the gas-phase dissociative ionization e⁻ + PH2Ph → PHPh + H⁺ + 2 e⁻ was studied in r2SCAN-D4//ωB97X-D3(BJ) (remark: not checked against measurements), where its thermodynamic threshold (T = 0 K) equals 16.67 eV.

Within r2SCAN-D4//ωB97X-D3(BJ), the gas-phase dissociative ionization e⁻ + YCl3(NH3) → YCl2(NH3) + Cl⁺ + 2 e⁻ (remark: not checked against measurements) is found to have a thermodynamic threshold (T = 0 K) of 18.67 eV.

Within B2GP-PLYP-D3(BJ)//ωB97X-D3(BJ), O⁻ formation from gaseous SbO(OH) by electron-induced ion-pair dissociation, leaving Sb(OH)⁺ (remark: not checked against measurements) is found to have a thermodynamic threshold (T = 0 K) of 11.39 eV.

the gas-phase electron-impact dissociative ionization GaS + e⁻ → Ga⁺ + S + 2e⁻ was studied in B2GP-PLYP-D3(BJ)//ωB97X-D3(BJ) (remark: not checked against measurements), where its thermodynamic threshold (T = 0 K) equals 9.51 eV.

the gas-phase ion-pair formation e⁻ + Si(iBu)Cl3 → Si(iBu)Cl2⁺ + Cl⁻ + e⁻ was studied in B2GP-PLYP-D3(BJ)//ωB97X-D3(BJ) (remark: not checked against measurements), where its thermodynamic threshold (T = 0 K) equals 8.11 eV.

the gas-phase ion-pair formation e⁻ + SiI(OMe)3 → SiI(OMe)2⁻ + OCH3⁺ (rearranged) + e⁻ was studied in r2SCAN-D4//ωB97X-D3(BJ) (remark: not checked against measurements), where its thermodynamic threshold (T = 0 K) equals 10.03 eV.

Within ωB97M-V//ωB97X-D3(BJ), the gas-phase ion-pair formation e⁻ + BH(NMe2) → B(NMe2)⁺ + H⁻ + e⁻ (remark: not checked against measurements) is found to have a thermodynamic threshold (T = 0 K) of 10.53 eV.

the gas-phase dissociative ionization e⁻ + Re(O)Me → ReO + CH3⁺ + 2 e⁻ was studied in CCSD(T)//ωB97X-D3(BJ) (remark: not checked against measurements; some of this molecule's thresholds have a large triples correction; a ground state's spin is unsure; lacks the spin-orbit correction), where its thermodynamic threshold (T = 0 K) equals 12.87 eV.

Within ωB97M-V//ωB97X-D3(BJ), the gas-phase dissociative electron attachment e⁻ + Zn(dmae)2 → Zn(dmae)⁻ (rearranged) + dmae (dmae: 2-dimethylaminoethoxo) (remark: not checked against measurements) is found to have a thermodynamic threshold (T = 0 K) of 2.99 eV.

the gas-phase dissociative ionization e⁻ + Zr(CH2tBu)Cl3 → ZrCl3⁺ + CH2tBu + 2 e⁻ was studied in r2SCAN-D4//ωB97X-D3(BJ) (remark: not checked against measurements), where its thermodynamic threshold (T = 0 K) equals 10.49 eV.

the gas-phase dissociative ionization e⁻ + Fe(CO)4(CNMe) → Fe(CO)3(CNMe) + CO⁺ + 2 e⁻ (CNMe: methyl isocyanide) was studied in ωB97M-V//ωB97X-D3(BJ) (remark: the double hybrid and the other functionals disagree; a ground state's spin is unsure), where its thermodynamic threshold (T = 0 K) equals 15.52 eV.

the gas-phase dissociative electron attachment e⁻ + SnOBr2 → SnOBr + Br⁻ was studied in CCSD(T)//ωB97X-D3(BJ) (remark: not checked against measurements), where its thermodynamic threshold (T = 0 K) equals -0.80 eV.

the gas-phase dissociative electron attachment e⁻ + VO(OiPr) → V(OiPr) + O⁻ was studied in B2GP-PLYP-D3(BJ)//ωB97X-D3(BJ) (remark: not checked against measurements), where its thermodynamic threshold (T = 0 K) equals 5.31 eV.

the gas-phase dissociative ionization e⁻ + SnH3(iPr) → SnH3⁺ + iPr + 2 e⁻ was studied in B2GP-PLYP-D3(BJ)//ωB97X-D3(BJ) (remark: not checked against measurements), where its thermodynamic threshold (T = 0 K) equals 10.14 eV.

Within PBE0-D3(BJ)//ωB97X-D3(BJ), loss of neutral GaCl2 on electron ionization of gaseous GaCl2(OCH2CF3) to leave a rearranged OCH2CF3⁺ cation and 2 free electrons (remark: not checked against measurements) is found to have a thermodynamic threshold (T = 0 K) of 11.50 eV.

the gas-phase dissociative electron attachment e⁻ + ZnH(OiPr) → ZnH⁻ + OiPr was studied in B2GP-PLYP-D3(BJ)//ωB97X-D3(BJ) (remark: not checked against measurements), where its thermodynamic threshold (T = 0 K) equals 3.14 eV.

Within r2SCAN-D4//ωB97X-D3(BJ), the reaction InH2(NH2)(g) + e⁻ → InH(NH2)⁺(g) + H(g) + 2e⁻ (remark: not checked against measurements; a structure keeps a stray imaginary mode) is found to have a thermodynamic threshold (T = 0 K) of 9.67 eV.

the gas-phase ion-pair formation e⁻ + c-C5F8 → C5F7⁺ (SMILES F[C]1C(F)=C(F)C(F)(F)C1(F)F) + F⁻ + e⁻ (parent molecule: octafluorocyclopentene) was studied in ωB97M-V//ωB97X-D3(BJ) (remark: not checked against measurements), where its thermodynamic threshold (T = 0 K) equals 9.79 eV.

the gas-phase dissociative ionization e⁻ + Cu(OMe) → Cu + OCH3⁺ (rearranged) + 2 e⁻ was studied in r2SCAN-D4//ωB97X-D3(BJ) (remark: not checked against measurements), where its thermodynamic threshold (T = 0 K) equals 9.89 eV.

the electron-induced loss of a singly charged hydrogen cation from gas-phase Si2H5Cl leaving neutral SiH2ClSiH2 and 2 free electrons (parent molecule: chlorodisilane) was studied in CCSD(T)//ωB97X-D3(BJ) (remark: not checked against measurements), where its thermodynamic threshold (T = 0 K) equals 17.36 eV.

the reaction TiOCl2(g) + e⁻ → TiOCl⁺(g) + Cl(g) + 2e⁻ was studied in PBE0-D3(BJ)//ωB97X-D3(BJ) (remark: not checked against measurements), where its thermodynamic threshold (T = 0 K) equals 12.56 eV.

Within r2SCAN-D4//ωB97X-D3(BJ), the gas-phase ion-pair formation e⁻ + Ta(NtBu)(OH) → Ta(OH)⁻ + NtBu⁺ (rearranged) + e⁻ (remark: not checked against measurements) is found to have a thermodynamic threshold (T = 0 K) of 11.43 eV.

Within ωB97M-V//ωB97X-D3(BJ), the gas-phase dissociative electron attachment e⁻ + Al(OH)3 → Al(OH)2 + OH⁻ (remark: not checked against measurements) is found to have a thermodynamic threshold (T = 0 K) of 3.86 eV.

Within r2SCAN-D4//ωB97X-D3(BJ), the gas-phase dissociative ionization e⁻ + C2F3Br → CF2CBr⁺ + F + 2 e⁻ (parent molecule: bromotrifluoroethylene) (remark: a ground state's spin is unsure) is found to have a thermodynamic threshold (T = 0 K) of 14.16 eV.

Within r2SCAN-D4//ωB97X-D3(BJ), the gas-phase dissociative ionization e⁻ + HfCl3(NiPr2) → HfCl2(NiPr2) + Cl⁺ + 2 e⁻ (remark: not checked against measurements) is found to have a thermodynamic threshold (T = 0 K) of 18.41 eV.

Within CCSD(T)//ωB97X-D3(BJ), the gas-phase ion-pair formation e⁻ + GeFCl3 → GeFCl2⁺ + Cl⁻ + e⁻ (remark: not checked against measurements) is found to have a thermodynamic threshold (T = 0 K) of 9.22 eV.

the gas-phase dissociative ionization e⁻ + Mo(EtCp)2H2 → Mo(EtCp)H2 + EtCp⁺ + 2 e⁻ was studied in r2SCAN-D4//ωB97X-D3(BJ) (remark: not checked against measurements; a ground state's spin is unsure), where its thermodynamic threshold (T = 0 K) equals 12.48 eV.

the gas-phase dissociative ionization e⁻ + GeHEt → GeH + C2H5⁺ + 2 e⁻ was studied in PBE0-D3(BJ)//ωB97X-D3(BJ) (remark: not checked against measurements), where its thermodynamic threshold (T = 0 K) equals 10.63 eV.

the gas-phase ion-pair formation e⁻ + B(OMe) → B⁺ + OCH3⁻ + e⁻ was studied in B2GP-PLYP-D3(BJ)//ωB97X-D3(BJ) (remark: not checked against measurements), where its thermodynamic threshold (T = 0 K) equals 13.18 eV.

Within CCSD(T)//ωB97X-D3(BJ), the gas-phase dissociative ionization e⁻ + SiI(OMe) → Si(OMe) + I⁺ + 2 e⁻ (remark: not checked against measurements) is found to have a thermodynamic threshold (T = 0 K) of 13.34 eV.

Within CCSD(T)//ωB97X-D3(BJ), the gas-phase dissociative electron attachment e⁻ + SiMe(OMe) → Si(OMe) + CH3⁻ (remark: not checked against measurements) is found to have a thermodynamic threshold (T = 0 K) of 3.09 eV.

Within r2SCAN-D4//ωB97X-D3(BJ), the gas-phase dissociative electron attachment e⁻ + GaCl3(NHMe2) → GaCl2(NHMe2)⁻ + Cl (remark: not checked against measurements) is found to have a thermodynamic threshold (T = 0 K) of 2.33 eV.